Simulation summary

Mg2GeSiO6 [No. 9], under biaxial strain of +2.4% in the (010) plane by SevenNet-0 (machine-learned potential) -> V/N 11.3 Å^3/atom